First-principles data

When InGaSe3 (space group Cc) is calculated with HISS, the electron band mass is 0.18 m₀.
We ran GGA-PBEsol on FrYO2 (space group P6_3/mmc) and found that its electron band mass is 0.40 m₀.
We ran r²SCAN on Ca4Cd2AsPSb2 (space group Cm) (remark: doubtful) and found that its electron band mass is 0.18 m₀.
We ran GGA-PBEsol on CdSnO3 (space group P21/m) and found that its electron band mass is 0.19 m₀.
When Ga2AlAs3 (space group P31m) is calculated with GGA-PBEsol, the electron band mass is 0.06 m₀.
We ran r²SCAN on MgZn2CdO4 (space group Pmmm) and found that its electron band mass is 0.22 m₀.
When Na2SnGeF4Br2 (space group Pm) is calculated with rev-vdW-DF2 (remark: doubtful), the electron band mass is 0.72 m₀.
When KLi2As (space group R-3m) is calculated with HSE06, the electron band mass is 0.22 m₀.
When In3AsSSe2 (space group Pmn2_1) is calculated with r2SCAN+D3(BJ)-ATM, the electron band mass is 0.13 m₀.
We ran rMGGAC on Ag3PSe4 (space group I-42m) and found that its electron band mass is 0.18 m₀.
When BaMgS2 (space group Pnma) is calculated with r2SCAN+SOC, the electron band mass is 0.50 m₀.
We ran r2SCAN+D3(BJ) on kermesite (Sb2OS2) and found that its electron band mass is 0.43 m₀.
When K4Pd2TeSe3 (space group Cm) is calculated with r²SCAN, the electron band mass is 0.63 m₀.
We ran LDA on H4Hg2N2BrCl (space group Pmm2) and found that its electron band mass is 0.56 m₀.
We ran v2-sregTM on ZnIn2S4 (space group P-42m) and found that its electron band mass is 0.20 m₀.
When Mg4As3P5 (space group P1) is calculated with HSE06, the electron band mass is 0.47 m₀.
We ran LDA on AlIn2GaTeSeS2 (space group Pm) and found that its electron band mass is 0.28 m₀.
When Ba4SbTe2Cl (space group I4/mmm) is calculated with N12 (remark: doubtful), the electron band mass is 0.40 m₀.
When Cd4Te3Se (space group P-43m) is calculated with BLYP, the electron band mass is 0.03 m₀.
We ran r²SCAN on RbNa2TaSe4 (space group I-42m) and found that its electron band mass is 1.04 m₀.
When Na2ZrCl6 (space group R-3) is calculated with rVV10 (remark: doubtful), the electron band mass is 3.32 m₀.
When NaLiCO3 (space group P6_3/mmc) is calculated with GGA-PBEsol, the electron band mass is 0.74 m₀.
We ran optB88-vdW on a two-dimensional (2D) nanosheet of WMoSSe3 (space group P2/m) (2 layers) (remark: doubtful) and found that its electron band mass is 0.66 m₀.
We ran MGGAC on Ir4BiAs3S4 (space group R3) and found that its electron band mass is 0.66 m₀.